Computed values

the 180° domain wall on (11-20) in wurtzite Al0.667Mg0.167Hf0.167N (the armchair inversion boundary, one random arrangement of 240 sites) was studied in LDA on r²SCAN+rVV10 geometries (remark: not checked against measurements), where its domain-wall energy equals 247 mJ/m² and its mean ΔE_DW,mig (flat wall, single step) equals 148 mJ/m².
Within r²SCAN, the (110) 180° DW in polar Pca21-phase Hf0.75Zr0.25O2 (a twin that exchanges a and b, by the operation (b,-a,-c), cations ordered with one Zr in each 12-atom cell) (remark: not checked against measurements; the cell's two walls differ) is found to have a domain-wall energy of 528.2 mJ/m² and a domain-wall migration barrier for a one-step shift of the whole wall, with O staying in its cation tetrahedron of 100.3 mJ/m².
Within HSE06 on r²SCAN+rVV10 geometries, the (010) 180° DW in polar Pca21-phase HfO2 (with the tetragonal pattern reversed and the polar layers in register, which is locally Pbca, strained across the polar axis by +1.5% along a and 0% along b) (remark: not checked against measurements) is found to have a domain-wall energy of 1.1 mJ/m².
the 180° domain wall on (110) in polar orthorhombic (Pca21) Zr0.75Hf0.25O2 (with the tetragonal pattern kept and the polar layers shifted by half a cell, cations ordered with one Hf in each 12-atom cell) was studied in PBEsol (remark: not checked against measurements; the cell's two walls differ), where its domain-wall energy equals 347.3 mJ/m² and its domain-wall migration barrier for a one-step shift of the whole wall, with O staying in its cation tetrahedron equals 23.0 mJ/m².
the 180° domain wall on (11-20) in wurtzite Al0.833Mg0.083Hf0.083N (the armchair inversion boundary, one random arrangement of 240 sites) was studied in r²SCAN on r²SCAN+rVV10 geometries (remark: not checked against measurements), where its domain-wall energy equals 255 mJ/m² and its mean ΔE_DW,mig (flat wall, single step) equals 234 mJ/m².
the 180° domain wall on (11-20) in R3c LiTaO3 (the Y wall, at +3% biaxial strain across the polar axis) was studied in HSE06 on r²SCAN+rVV10 geometries (remark: not checked against measurements), where its domain-wall energy equals 66.3 mJ/m² and its activation energy per unit area for moving the entire domain wall one step equals 16.6 mJ/m².